DFT results

With r2SCAN+rVV10, we obtain for cubic GaAs(110) with an antifluorite Na2Te(110) overlayer a work of separation (WoS) of 0.439 J m⁻², a shortest nearest-neighbor distance across the interface of 2.81 Å and an interface dipole (ID) of -1.21 eV.
With r2SCAN+rVV10, we obtain for monoclinic Cu2SnS3(010) with a zinc-blende ZnTe(110) overlayer a work of separation (WoS) of 0.495 J m⁻², a shortest nearest-neighbor distance across the interface of 2.38 Å and an interface dipole (ID) of -0.212 eV.
Calculations on GaAs1−xSbx (x = 0.5)/AlAs1−xSbx (x = 0.4375), strained to InP (001) with HSE06 with spin–orbit coupling yield a band offset CBM(AlAs0.5625Sb0.4375) − CBM(GaAs0.5Sb0.5) of 0.313 eV, a band offset VBM(GaAs0.5Sb0.5) − VBM(AlAs0.5625Sb0.4375) of 0.498 eV, a calculated energy gap of GaAs0.5Sb0.5 of 0.741 eV and a calculated energy gap of AlAs0.5625Sb0.4375 of 1.55 eV.
With r2SCAN+rVV10 with HSE06 band edges, we obtain for an orthorhombic MoO3(100)/orthorhombic PdSe2(001) stack a band offset VBM(MoO3) − VBM(PdSe2) of -2.02 eV.